First-principles data

We ran DFT-HSE06 on an O vacancy with one H 3.9 Å away (charge 0; as H on metal; the missing O was bonded to 1 In and 3 Zn; the metals nearest to the vacant site are In at 1.9 Å, Zn at 1.9 Å, In at 2.4 Å, In at 2.6 Å and Zn at 3.2 Å) in In-Zn-O in the amorphous phase (In:Zn at. ratio 1:2) (remark: not checked against measurements; a learned potential made the glass; it may ionize in a larger cell) and found that its energy relative to the average of the two neighboring charge states (positive if this form is never stable) is 1.15 eV. When an O vacancy holding one H (charge 0; as H on metal; the missing O was bonded to 1 In and 2 Ga; nearest metals Ga at 1.7 Å, Ga at 1.9 Å, In at 2.4 Å, Ga at 3.4 Å and Zn at 3.5 Å) in amorphous oxide with a metal composition of In:Ga:Zn = 1:4:1 is calculated with DFT-HSE06 (remark: not checked against measurements; a learned potential made the glass; it may ionize in a larger cell), the energy relative to the average of the two neighboring charge states (positive if this form is never stable) is 1.15 eV. We ran DFT-HSE06 on an O vacancy holding one H (charge 0; as H on metal; the missing O was bonded to 1 In and 2 Ga; nearest metals Ga at 1.7 Å, In at 2.1 Å, Ga at 2.4 Å, In at 3.0 Å and Ga at 3.6 Å) in In-Ga-O in the amorphous phase (In:Ga at. ratio 1:2) (remark: not checked against measurements; a learned potential made the glass; it may ionize in a larger cell) and found that its energy relative to the average of the two neighboring charge states (positive if this form is never stable) is 0.82 eV.